First-principles data

[transition-state theory on ωB97M-V//r²SCAN+rVV10] β-Si3N4(0001) with 6.0 OH and 6.0 NH per nm², bis(ethylcyclopentadienyl)ruthenium adsorbed on a full inhibitor layer of (dimethylamino)trimethylsilane (bound by SiMe3(NMe2) + H* → SiC3H9* + C2H7N; 2.0 per nm²), 1.50 nm² cell, gas at 10 Pa (remark: not checked against measurements; the slab has a lower form; with estimated vibrations): log10 of the equilibrium fractional coverage by the intact molecule at 250 °C, ignoring reactions = -8.1
[transition-state theory on optB88-vdW//r²SCAN+rVV10] clean (100)-oriented TiN surface, HfCl4 adsorbed on a full inhibitor layer of aniline (bound by aniline → C6H6N* + ½ H2; 4.5 per nm²), 1.78 nm² cell, gas at 10 Pa (remark: not checked against measurements; with estimated vibrations): log10 of the equilibrium fractional coverage by the intact molecule at 250 °C, ignoring reactions = -9.3
[transition-state theory on rev-vdW-DF2//r²SCAN+rVV10] bare Cu(111), trichloro(cyclopentadienyl)hafnium adsorbed on a full inhibitor layer of acetylacetone (enol) (bound by Hacac → C5H7O2* + ½ H2; 2.7 per nm²), 1.48 nm² cell, gas at 10 Pa (remark: not checked against measurements; it binds more strongly between the inhibitors; rates may be too high at low temperature; the inhibitors move aside, over an unknown barrier; with estimated vibrations): log10 of the equilibrium fractional coverage by the intact molecule at 250 °C, ignoring reactions = -9.2
[transition-state theory on r²SCAN+rVV10] amorphous SiO2 with 4.1 OH per nm², MoCl5 adsorbed on a full inhibitor layer of methanesulfonic acid (bound by MeSO3H + OH* → CH3SO3* + H2O; 3.4 per nm²), less one molecule per cell,, 1.45 nm² cell, gas at 10 Pa (remark: not checked against measurements; one patch of a glass that a learned potential made; the slab has a lower form; with estimated vibrations): log10 of the equilibrium fractional coverage by the intact molecule at 400 °C, ignoring reactions = -7.1
[transition-state theory on optB88-vdW//r²SCAN+rVV10] bare Ru(0001) surface, tricarbonyl(trimethylenemethane)ruthenium adsorbed on a full inhibitor layer of butylamine (bound by BuNH2 → C4H10N* + ½ H2; 2.5 per nm²), less one molecule per cell,, 1.57 nm² cell, gas at 10 Pa (remark: not checked against measurements; with estimated vibrations): log10 of the equilibrium fractional coverage by the intact molecule at 250 °C, ignoring reactions = 0.0
[transition-state theory on rev-vdW-DF2//r²SCAN+rVV10] Cu2O(100) with a bridging OH density of 5.6 nm⁻², as a model of the native oxide on Cu, tricarbonyl(trimethylenemethane)ruthenium adsorbed on a full inhibitor layer of bis(dimethylamino)dimethylsilane (bound by SiMe2(NMe2)2 + H* → SiC4H12N* + C2H7N; 1.4 per nm²), 1.43 nm² cell, gas at 10 Pa (remark: not checked against measurements; with estimated vibrations): log10 of the equilibrium fractional coverage by the intact molecule at 250 °C, ignoring reactions = -9.7
[transition-state theory on optB88-vdW//r²SCAN+rVV10] bare W(110) surface, bis(ethylcyclopentadienyl)ruthenium adsorbed on a full inhibitor layer of aniline (bound by aniline → C6H6N* + ½ H2; 2.0 per nm²), 1.48 nm² cell, gas at 10 Pa (remark: not checked against measurements; with estimated vibrations): log10 of the equilibrium fractional coverage by the intact molecule at 250 °C, ignoring reactions = -3.6
[transition-state theory on optB88-vdW//r²SCAN+rVV10] amorphous Al2O3 film surface with an areal OH density of 7.2/nm², HfCl4 adsorbed on a full inhibitor layer of ethanol (bound by EtOH + OH* → C2H5O* + H2O; 5.4 per nm²), less one molecule per cell,, 1.11 nm² cell, gas at 10 Pa (remark: not checked against measurements; one patch of a glass that a learned potential made; the slab has a lower form; with estimated vibrations): log10 of the equilibrium fractional coverage by the intact molecule at 250 °C, ignoring reactions = 0.0